DFT results

compound & symmetry & system & functional & strain perpendicular to the (110) plane [%] \\
\hline
BaSrHf2O6 & I-42m & (110) plane strained biaxially by +2% & PBE & -1.015 \\